Computed values

MgCd2S3 (space group Cmc21), (310) surface, ending in MgCd2S3 over MgCd2S3 by r2SCAN meta-GGA -> calculated gap at face 2.15 eV